Calculated properties

HISS gives a dangling-bond center As2O≡In• near the interface between Al2O3 and an In-terminated InAs(001) substrate (InAs side of interface 2 with Al2O3 (lower InAs(001) face, cation-terminated), distance 0.5 Å) (remark: one site in one model; one charge is only metastable; a nearby site is lower; a lower state of another sort isn't counted; the same calculation in HSE06 failed its lab check on Si and SiC) a thermodynamic charge transition level ε(+1/0) referenced to the InAs valence band maximum of 1.22 eV. HSE06 predicts that In-for-As substitution near the interface of HfO2 with In-terminated InAs(001) (1.1 Å into the InAs from interface 2, the lower cation-terminated (001) face of InAs against HfO2, at a site bonded to 4 In) (remark: one site in one model; one charge is only metastable; includes a wider rearrangement of the stack; not converged with the cell's size; this method missed its lab check) has a thermodynamic charge transition level ε(+2/0) referenced to the InAs valence band maximum of 0.37 eV, a conduction band minimum of InAs minus the (+2/0) charge transition level of -0.12 eV, a +2/0 CTL referenced to the VBM of amorphous HfO2 of 2.52 eV and a CTL (+2/0) depth below the a-HfO2 CBM of 3.04 eV.